{"compound": "gallium aluminum phosphide (Ga2AlP3)", "space_group": "Cm, No. 8", "method": "PBE+D3", "remark": "doubtful: it includes the strain energy of another functional's geometry", "E_f [eV atom⁻¹]": -0.50}